Calculated properties

- monoclinic SrLaZnTaO$_6$ (100) surface [P2$_1$]: DFT (r2SCAN) ionization energy 6.04 eV
- rhombohedral BiSb$_3$Te$_6$ [R-3m]: r2SCAN+rVV10 shear modulus 20 GPa, Young's modulus 49 GPa; vs experimental value: Bi0.5Sb1.5Te3 (alloy, R-3m): shear modulus 21.1 GPa (initial sample before powdering, 4 mass% excess Te, ultrasonic), Young's modulus 40.1 GPa (polycrystal, mechanically alloyed, spark plasma sintered, nanoindentation)
- Cs2PtTe2S [P-1]: DFT (r2SCAN) bulk modulus 18 GPa
- monoclinic AsP$_3$S$_6$ (001) surface [P2$_1$/m]: band alignment (HSE06, as a correction to r2SCAN+rVV10) (remark: about 0.4 eV less on a face of like energy) limiting margin for splitting neutral water by HSE06 at the most stable face 0.87 eV
- rhombohedral yttrium aluminum chromium fluoride (Y$_4$Al$_3$Cr$_3$F$_{30}$) [R-3]: DFT (r2SCAN) theoretical band gap 3.20 eV
- monoclinic intermetallic TaRh$_6$In$_5$ (001) surface [P2/m]: RPBE adsorption energy of H by RPBE -0.13 eV, adsorption energy of S by RPBE -0.70 eV, adsorption energy of H less that of S by RPBE 0.57 eV
- triclinic magnesium molybdenum selenide (MgMo$_3$Se$_4$) [P1]: DFT (r2SCAN) formation energy -0.78 eV/atom
- orthorhombic K$_2$NaZn$_4$InF$_{12}$ [Imm2]: hybrid DFT (HSE06) theoretical band gap with spin-orbit coupling 4.83 eV
- monoclinic Li$_2$Mg$_3$BeIn$_2$Te$_8$ [C2]: r2SCAN+rVV10 shear modulus 14 GPa, Young's modulus 38 GPa
- RuBe2 [P-62m]: DFT (r2SCAN) volume 10.5 Å³/atom
- Sr5NiCu4 [Cmcm]: DFT (r2SCAN) shear modulus 16 GPa, Young's modulus 41 GPa
- Gd4PdGa12 [Im-3m]: DFT (r2SCAN) bulk modulus 85 GPa
- orthorhombic SiBrCl [Cmcm]: hybrid DFT (HSE06) theoretical band gap 2.59 eV
- calcite-type iron borate: r2SCAN+U bulk modulus 196 GPa; vs experimental value: bulk modulus 223.5 GPa (trigonal, 298 K, adiabatic, Hill average of single-crystal stiffnesses, Brillouin scattering)
- tetragonal potassium calcium rhenium oxide (KCaReO$_5$) [P4/nmm]: DFT (r2SCAN) bulk modulus 42 GPa
- α-MnMoO4 [C2/m], (110) surface: r2SCAN+U ionization energy 5.93 eV
- orthorhombic manganese molybdenum nitride (Mn$_3$MoN$_4$) [Pmn2$_1$]: hybrid DFT (HSE06) formation energy -0.50 eV/atom
- monoclinic sodium tetratitanate (Na$_2$Ti$_4$O$_9$) [C2/m]: DFT (PBEsol) density 3.66 g/cm³, energy above competing phases 14 meV/atom
- tetragonal Ca$_7$Ta$_{16}$TeO$_{48}$ [I-42m], gap: HSE06, wavelength: 589, thickness: 500: r2SCAN with independent particles and HSE06's gap absorption coefficient at 589 nm 0.92 per μm, limiting solar efficiency of a film 500 nm thick 10.7 %, electronic permittivity by independent particles 4.74
- LaIrS3 [Pnma]: hybrid DFT (HSE06) theoretical band gap 1.46 eV
- trigonal rubidium zinc molybdenum oxide (Rb$_2$Zn$_3$Mo$_6$O$_{16}$) [P-3m1]: DFT (r2SCAN) shear modulus 52 GPa, Young's modulus 136 GPa
- cubic manganese iron germanide (Mn$_6$Fe$_{16}$Ge$_7$) [Fm-3m]: DFT (r2SCAN) formation energy 0.03 eV/atom
- tetragonal Ba$_3$Ca$_4$H$_{12}$BrCl [I4mm]: hybrid DFT (HSE06) theoretical least direct gap 2.06 eV, theoretical band gap with spin-orbit coupling 1.35 eV
- hexagonal neodymium yttrium germanide (Nd$_3$Y$_2$Ge$_3$) [P6$_3$/mcm], (0001)-oriented surface: DFT (r2SCAN) work function 2.44 eV